formula  symmetry  functional  result
La<sub>3</sub>NiBSe<sub>7</sub>  #173  DFT-r2SCAN  magnetic moment per atom 0.00 μ_B/atom
nickelic oxide  #12  r2SCAN+U  average volume per atom 10.1 Å^3/atom